When F on the O site complexed with Al on the Ti site (FO–AlTi) in anatase (TiO₂) (charge state 0) is calculated with r2SCAN (remark: such values missed their lab check, which had only other elements), the defect-induced change in the 2p binding energy of one titanium atom 2.6 Å from the center of the defect (initial-state model, relative to the perfect crystal) is 0.00 eV, the defect-induced change in the 2p binding energy of one titanium atom 3.0 Å from the center of the defect (initial-state model, relative to the perfect crystal) is -0.02 eV, the initial-state E_B(defective) − E_B(pristine) for Ti 2p, averaged over 2 atoms 3.2 Å from the defect center is -0.06 eV, the defect-induced change in the 2p binding energy of one titanium atom 3.5 Å from the center of the defect (initial-state model, relative to the perfect crystal) is 0.05 eV and the defect-induced change in the 2p binding energy of one titanium atom 5.3 Å from the center of the defect (initial-state model, relative to the perfect crystal) is 0.17 eV.
We ran r2SCAN on H at an interstitial site complexed with a missing Ti atom (Hᵢ–v(Ti)) in tetragonal TiSrO₃ (charge state -3) (remark: such values missed their lab check, which had only other elements) and found that its initial-state chemical shift of the titanium 2p binding energy, referenced to the perfect lattice, for the atom with the higher value of 2 distinct kinds lying 3.9 Å from the centre of the defect is -0.58 eV and its defect-induced change in the 2p binding energy of one titanium atom 4.4 Å from the center of the defect (initial-state model, relative to the perfect crystal) is -0.62 eV.